r2SCAN+rVV10 run on Pd3 Ta3 Te14 (space group P2₁/m, no. 11) finished: B_0 = 36 GPa
r2SCAN+rVV10 run on Ag1 Cu1 Ge2 Li4 (space group R3̄m, no. 166) finished: B_0 = 59 GPa
r2SCAN run on Ag1 F3 Ni1 (space group Cmcm, no. 63) finished: B_0 = 92 GPa
r2SCAN+U run on Ca3 Co2 Ge3 O12 (space group Ia3̄d, no. 230) finished: B_0 = 140 GPa
r2SCAN+rVV10 run on indium(I) iodide (space group Cmcm, no. 63) finished: B_0 = 19 GPa
r2SCAN run on BiPdS (space group P213) finished: B_0 = 91 GPa
r2SCAN run on Ti13O22 (space group P-1) finished: B_0 = 201 GPa
r2SCAN run on B1 Mg1 Sc1 (space group P3̄m1, no. 164) finished: B_0 = 77 GPa
PBEsol run on N4 Ta1 Ti4 (space group I4/m, no. 87) finished: B_0 = 272 GPa
r2SCAN run on Au1 Ge16 O48 Sn7 (space group C2, no. 5) finished: B_0 = 77 GPa
r2SCAN+rVV10 run on Nd5GaBi3 (space group P63/mcm) finished: B_0 = 61 GPa
r2SCAN+rVV10 run on Ba2 Cl2 Cu1 O2 (space group I4/mmm, no. 139) finished: B_0 = 64 GPa
r2SCAN+rVV10 run on As1 Te2 Y3 (space group I4/mmm, no. 139) finished: B_0 = 70 GPa
r2SCAN+U run on K2 Ni1 O2 (space group I4/mmm, no. 139) finished: B_0 = 34 GPa
r2SCAN+rVV10 run on Ca1 F6 Sr2 (space group Immm, no. 71) finished: B_0 = 82 GPa
r2SCAN run on Ca1 Cu2 In1 (space group Pmma, no. 51) finished: B_0 = 65 GPa
r2SCAN run on Cd3Re(H2PO3)8·4H2O (space group P1) finished: B_0 = 37 GPa
r2SCAN run on N2 Sc1 Ti1 (space group R3̄m, no. 166) finished: B_0 = 252 GPa
r2SCAN+rVV10 run on La3Si6N11 (space group P4bm) finished: B_0 = 164 GPa
r2SCAN+rVV10 run on In2 Rb3 Sb3 (space group Cmcm, no. 63) finished: B_0 = 20 GPa
r2SCAN run on Ac1 Ni2 (space group Fd3̄m, no. 227) finished: B_0 = 99 GPa
r2SCAN+rVV10 run on Sn3Ge8VTe12 (space group Cm) finished: B_0 = 36 GPa
PBEsol run on Sc3P2S (space group Immm) finished: B_0 = 106 GPa
r2SCAN+rVV10 run on Al2 Ga1 In1 O6 (space group C2/c, no. 15) finished: B_0 = 127 GPa